Simulation summary

PBEsol + Landauer transport run on interstitial B at the Σ7 (321)[-111] symmetric tilt grain boundary in CsCl-type RuAl, areal solute density 3.0 atoms/nm² (remark: the same calculation in r2SCAN missed its lab check on pure metals' clean boundaries; the solute changed the boundary's structure; may not be converged) finished: specific resistance added to the clean boundary's = 0.15 fΩ m², specific resistance = 1.22 fΩ m², mean electron reflection probability = 62.5 %, Landauer conductance per area = 0.5131 ×10¹⁵ S/m²
PBEsol + Landauer transport run on C at the Σ3 (112)[1-10] symmetric tilt grain boundary in fcc Cu, interstitial, 3.19 solute atoms per nm² (remark: the same calculation in r2SCAN missed its lab check on pure metals' clean boundaries; may not be converged) finished: specific resistance added to the clean boundary's = 0.282 fΩ m², specific resistance = 0.386 fΩ m², mean electron reflection probability = 30.3 %, Landauer conductance per area = 0.7859 ×10¹⁵ S/m²
LAK + Landauer transport run on O at the Σ3 (110) twist grain boundary in bcc Mo, interstitial, 1.19 solute atoms per nm² (remark: the same calculation in r2SCAN missed its lab check on pure metals' clean boundaries; may not be converged) finished: specific resistance added to the clean boundary's = 0.106 fΩ m², specific resistance = 0.897 fΩ m², mean electron reflection probability = 49.9 %, Landauer conductance per area = 0.5566 ×10¹⁵ S/m²
PBEsol + Landauer transport run on F at the (10-12)[1-210] symmetric tilt boundary in hexagonal close-packed Ru, dopant on Ru site, 1.46 dopant atoms/nm² (remark: the same calculation in r2SCAN missed its lab check on pure metals' clean boundaries) finished: specific resistance added to the clean boundary's = 0.063 fΩ m², specific resistance = 0.606 fΩ m², mean electron reflection probability = 51.2 %, Landauer conductance per area = 0.8458 ×10¹⁵ S/m²
LAK + Landauer transport run on H at the asymmetric 35.4° grain boundary (1 -4 1)/(-11 -4 5) (Σ27) in L12 Al3Sc, lowest arrangement found, 1.88 solute atoms per nm² (remark: the same calculation in r2SCAN missed its lab check on pure metals' clean boundaries) finished: specific resistance added to the clean boundary's = -0.014 fΩ m², specific resistance = 1.77 fΩ m², mean electron reflection probability (incident from the (1 -4 1) grain) = 50.8 %, mean electron reflection probability (incident from the (-11 -4 5) grain) = 49.6 %, Landauer conductance per area = 0.2836 ×10¹⁵ S/m²
r²SCAN + Landauer transport run on interstitial H at the (111) twin boundary in MnP-type NiSi, 2.63 solute atoms per nm² (remark: this method missed its lab check on pure metals' clean boundaries; may not be converged) finished: specific resistance added to the clean boundary's = 0.090 fΩ m², specific resistance = 1.65 fΩ m², mean electron reflection probability = 50.2 %, Landauer conductance per area = 0.3047 ×10¹⁵ S/m²
PBEsol + Landauer transport run on W at the Σ11 [1-10] symmetric tilt grain boundary with (113) boundary plane in fcc Ir, dopant on Ir site, 1.17 dopant atoms/nm² (remark: the same calculation in r2SCAN missed its lab check on pure metals' clean boundaries; may not be converged) finished: specific resistance added to the clean boundary's = 0.063 fΩ m², specific resistance = 0.342 fΩ m², mean electron reflection probability = 41.2 %, Landauer conductance per area = 1.206 ×10¹⁵ S/m²
LAK + Landauer transport run on symmetric Σ9 (221)[1-10] tilt boundary with Al-for-Ni substitution in NiAl (CsCl prototype), areal solute density 1.35 atoms/nm² (remark: the same calculation in r2SCAN missed its lab check on pure metals' clean boundaries; a lower structure may exist; may not be converged) finished: specific resistance added to the clean boundary's = -0.050 fΩ m², specific resistance = 1.13 fΩ m², mean electron reflection probability = 54.5 %, Landauer conductance per area = 0.4815 ×10¹⁵ S/m²
r²SCAN + Landauer transport run on F at the Σ5 (001) twist grain boundary in fcc Rh, substituting for Rh, 2.77 solute atoms per nm² (remark: this method missed its lab check on pure metals' clean boundaries; the solute changed the boundary's structure; may not be converged) finished: specific resistance added to the clean boundary's = 0.103 fΩ m², specific resistance = 0.502 fΩ m², mean electron reflection probability = 54.4 %, Landauer conductance per area = 1.085 ×10¹⁵ S/m²
r²SCAN + Landauer transport run on S substituting for Al at the (211) twin boundary in θ-CuAl2, 2.71 solute atoms per nm² (remark: this method missed its lab check on pure metals' clean boundaries; may include another fault beside the boundary; may not be converged) finished: specific resistance added to the clean boundary's = 0.295 fΩ m², specific resistance = 1.21 fΩ m², mean electron reflection probability = 53.5 %, Landauer conductance per area = 0.4426 ×10¹⁵ S/m²
r²SCAN + Landauer transport run on S substituting for Co at the Σ5 (310)[001] symmetric tilt grain boundary in fluorite CoSi2, areal solute density 1.12 atoms/nm² (remark: this method missed its lab check on pure metals' clean boundaries; a lower structure may exist; a lower, rearranged form isn't counted; may not be converged) finished: specific resistance added to the clean boundary's = -0.14 fΩ m², specific resistance = 2.21 fΩ m², mean electron reflection probability = 63.7 %, Landauer conductance per area = 0.2883 ×10¹⁵ S/m²